Te at the Se position (next to 3 Mo) in NbMo$_3$S$_4$Se$_4$ (space group #25) (substituted fraction x = 1/8) was studied in GFN1-xTB (tight binding), where its density of states within about 0.4 eV of the Fermi level equals 0.377 states/eV per atom.

Within LAK, Hf substituting for Pd in B2 PdAl (space group Pm-3m) (12.5% Hf) is found to have a density of states within about 0.4 eV of the Fermi level of 0.311 states/eV per atom.

TaZrS$_4$ (space group #10) was studied in optB88-vdW, where its density of states within about 0.4 eV of the Fermi level equals 0.395 states/eV per atom.

Within vdW-DF-cx, Ti$_2$ZnN MAX phase is found to have a density of states within about 0.4 eV of the Fermi level of 0.546 states/eV per atom.

Within GGA-PBEsol, Zr at the Hf position in HfNi$_6$Sb (space group #123) (substituted fraction x = 1/4) is found to have a density of states within about 0.4 eV of the Fermi level of 0.538 states/eV per atom.

Within HSE, W$_3$AgRh$_8$ (space group #2) (middle dopant pair) is found to have a density of states within about 0.4 eV of the Fermi level of 0.480 states/eV per atom.

Within vdW-DF-C09, Y$_5$Ir$_2$O$_{12}$ (space group #12) is found to have a density of states within about 0.4 eV of the Fermi level of 0.381 states/eV per atom and a largest spin moment on one atom of 0.000 μB.

Au at the Ni position (next to 3 Fe and 9 Ni) in FeNi$_4$ (space group #166) (substituted fraction x = 1/28) was studied in r²SCAN+rVV10, where its density of states within about 0.4 eV of the Fermi level equals 0.999 states/eV per atom, its spin polarisation near the Fermi level equals -71.93 %, its net spin moment of the cell equals 39.49 μB and its largest spin moment on one atom equals 2.916 μB.

Within r²SCAN+D3(BJ), Au at the Zn position (site 2 of 3) in Ca$_2$Pt$_3$PdZn$_4$ (space group #115) (substituted fraction x = 1/16) is found to have a density of states within about 0.4 eV of the Fermi level of 0.290 states/eV per atom.

Ga substituting for Au in AuAl (space group Pnma) (25% Ga) was studied in r²SCAN+SOC (remark: doubtful: the cells may differ in a second way, such as a distortion that only some of them made, so their differences needn't come from the stated change), where its density of states within about 0.4 eV of the Fermi level equals 0.252 states/eV per atom.

Pd on a lattice site (site 1 of 2) in copper (space group #12) (substituted fraction x = 1/27) was studied in r²SCAN+rVV10, where its density of states within about 0.4 eV of the Fermi level equals 0.269 states/eV per atom.

A neutral Nb vacancy (site 1 of 2) in Nb6C3N (space group R3) (40-atom cell) was studied in DFT-LDA, where its density of states within about 0.4 eV of the Fermi level equals 0.460 states/eV per atom.

Hf$_8$NbC$_6$ (space group #12) was studied in GGA-PBEsol, where its density of states within about 0.4 eV of the Fermi level equals 0.482 states/eV per atom and its energy of mixing from Hf3C2 and Nb3C2 in the R-3m structure equals 2.835 meV/atom.

Within mTASK, Au at the Ni position (site 3 of 4) in CoPdNi (space group #156) (25% Au substitution) is found to have a density of states within about 0.4 eV of the Fermi level of 0.846 states/eV per atom, a spin polarisation near the Fermi level of -64.09 %, a net spin moment of the cell of 11.71 μB and a largest spin moment on one atom of 2.168 μB.

ZrNbSe$_3$Te (space group #6) was studied in rVV10, where its density of states within about 0.4 eV of the Fermi level equals 0.547 states/eV per atom, its shear modulus (Hill average) equals 23.83 GPa, its Young's modulus (Hill average) equals 59.10 GPa, its highest zone-centre vibration of the computed cell equals 261.8 cm⁻¹ and its Poisson's ratio (Hill average) equals 0.240.

YZn$_2$Ga$_2$ (space group #129) was studied in HSE, where its density of states within about 0.4 eV of the Fermi level equals 0.213 states/eV per atom.

A neutral vacant Cu site (next to 4 Cu and 8 Pt) in Pt$_4$Cu$_3$Sn (space group #139) (supercell size: 32 atoms) was studied in optB88-vdW, where its density of states within about 0.4 eV of the Fermi level equals 0.399 states/eV per atom.

A neutral vacant S site in Sc$_4$As$_3$S (space group #65) (supercell size: 32 atoms) was studied in GGA-PBEsol, where its density of states within about 0.4 eV of the Fermi level equals 0.297 states/eV per atom.

A neutral vacant N site (next to 3 Hf and 3 Zr) in Hf$_3$ZrC$_3$N (space group #8) (supercell size: 48 atoms) was studied in HSE, where its density of states within about 0.4 eV of the Fermi level equals 0.134 states/eV per atom.

Neutral O in an interstitial position in Ti$_6$Bi$_2$N (space group #164) (supercell size: 27 atoms) was studied in MS-B86bl, where its density of states within about 0.4 eV of the Fermi level equals 0.972 states/eV per atom.

Co substituting for Ir in Nb3Ir (space group Pm-3n) (1 in 8) was studied in r²SCAN+rVV10, where its density of states within about 0.4 eV of the Fermi level equals 0.719 states/eV per atom.

Within r²SCAN+SOC, Ta substituting for V in Y2VIr3 (space group R-3m) (1 in 4) is found to have a density of states within about 0.4 eV of the Fermi level of 0.560 states/eV per atom.

Within MVS, Cr$_8$B$_3$C (space group #5) is found to have a density of states within about 0.4 eV of the Fermi level of 0.783 states/eV per atom.

TaVN (space group #156) was studied in MVS, where its density of states within about 0.4 eV of the Fermi level equals 0.509 states/eV per atom.